PBEsol predicts that BaPbZr₂S₆ [P4/mmm, No. 123] has an E_f of -1.38 eV atom⁻¹.
MACE-MPA-0+D3(BJ) (machine-learned potential) gives MgSnO2 [P4/nmm] an E_f of -2.03 eV atom⁻¹.
PBE gives Ni3S2 [R32] an E_f of -0.38 eV atom⁻¹. Measurements on it find a formation enthalpy of -47.5 kcal/mol (298 K, H2-H2S equilibrium).
PET-MAD-S 1.6 (machine-learned potential) predicts that ordered ZrS₁.₅Te₀.₅ [Pmn2₁, No. 31] (remark: doubtful: it includes the strain energy of another functional's geometry) has an E_f of -1.46 eV atom⁻¹.
PBE gives Mo₆GaSb [Pm-3, No. 200] an E_f of -0.03 eV atom⁻¹.
r2SCAN predicts that KSbCuO3 [Imm2] has an E_f of -0.94 eV atom⁻¹.
PBE predicts that Nb₃AlC₂ [P6₃/mmc, No. 194] has an E_f of -0.60 eV atom⁻¹.
PBE predicts that spinel FeCo₂O₄ has an E_f of -1.10 eV atom⁻¹.
PET-MAD-S 1.6 (machine-learned potential) predicts that MgAg4Sb2 [R-3m] has an E_f of -0.04 eV atom⁻¹.
PBE predicts that Pb₂TiSnO₆ [P4/mmm, No. 123] (remark: doubtful: it includes the strain energy of another functional's geometry) has an E_f of -1.73 eV atom⁻¹.
PBE+D3(BJ) gives CaNSe₃ [R-3, No. 148] an E_f of -0.29 eV atom⁻¹.
PET-OMat-S (machine-learned potential) predicts that tricobalt tetrasulfide [Fd-3m, No. 227] has an E_f of -0.45 eV atom⁻¹. As measured, it has a formation enthalpy of -359 kJ/mol (cubic, 298 K).